First-principles data

MgAl2 (I4_1/amd) by r²SCAN -> absorption cross section per unit volume of a small sphere in water from 400 to 700 nm 4.0 μm²/μm³, absorption cross section per unit volume of a small sphere in water from 700 to 1350 nm 1.4 μm²/μm³
Zr3RuZn2 (P-3m1) by r²SCAN -> absorption cross section per unit volume of a small sphere in water from 400 to 700 nm 14 μm²/μm³, absorption cross section per unit volume of a small sphere in water from 700 to 1350 nm 3.7 μm²/μm³
YHf5N6 (C2/m) by r²SCAN -> absorption cross section per unit volume of a small sphere in water from 400 to 700 nm 70 μm²/μm³, absorption cross section per unit volume of a small sphere in water from 700 to 1350 nm 0.69 μm²/μm³
In2Al (I4/mcm) by r²SCAN -> absorption cross section per unit volume of a small sphere in water from 400 to 700 nm 3.6 μm²/μm³, absorption cross section per unit volume of a small sphere in water from 700 to 1350 nm 0.98 μm²/μm³
ScTe2 (Cmcm) by r2SCAN+rVV10 -> absorption cross section per unit volume of a small sphere in water from 400 to 700 nm 12 μm²/μm³, absorption cross section per unit volume of a small sphere in water from 700 to 1350 nm 4.1 μm²/μm³
GdRu2Si2 (I4/mmm) by r²SCAN -> absorption cross section per unit volume of a small sphere in water from 400 to 700 nm 17 μm²/μm³, absorption cross section per unit volume of a small sphere in water from 700 to 1350 nm 8.1 μm²/μm³
Rb2ScSe3 (Cmcm) by r2SCAN+rVV10 -> absorption cross section per unit volume of a small sphere in water from 400 to 700 nm 17 μm²/μm³, absorption cross section per unit volume of a small sphere in water from 700 to 1350 nm 4.7 μm²/μm³
HfCo3B2 (P6/mmm) by r²SCAN -> absorption cross section per unit volume of a small sphere in water from 400 to 700 nm 16 μm²/μm³, absorption cross section per unit volume of a small sphere in water from 700 to 1350 nm 3.7 μm²/μm³
HoPdGa (Pnma) by r²SCAN -> absorption cross section per unit volume of a small sphere in water from 400 to 700 nm 24 μm²/μm³, absorption cross section per unit volume of a small sphere in water from 700 to 1350 nm 5.3 μm²/μm³
Ti4C2SbSe (P-6m2) by r²SCAN -> absorption cross section per unit volume of a small sphere in water from 400 to 700 nm 18 μm²/μm³, absorption cross section per unit volume of a small sphere in water from 700 to 1350 nm 5.1 μm²/μm³
Sc4P3Se (Cmmm) by r²SCAN -> absorption cross section per unit volume of a small sphere in water from 400 to 700 nm 12 μm²/μm³, absorption cross section per unit volume of a small sphere in water from 700 to 1350 nm 8.9 μm²/μm³
MnBe2 (P6_3/mmc) by r²SCAN -> absorption cross section per unit volume of a small sphere in water from 400 to 700 nm 15 μm²/μm³, absorption cross section per unit volume of a small sphere in water from 700 to 1350 nm 4.5 μm²/μm³